{"formula": "IrO2", "sg": "P42/mnm", "case": "dissolved Hf, rich limits set by the pure elements or spontaneous vacancies, ignoring other compounds", "xc": "r2SCAN", "remark": "this method missed its lab check; this route is in doubt", "activation energy for Ir-vacancy-mediated diffusion at equilibrium under Ir-rich conditions, referenced to the most stable site [eV]": 8.67, "equilibrium activation energy Q for diffusion via Ir vacancies in the O-rich limit, measured from its lowest-energy site [eV]": 5.81}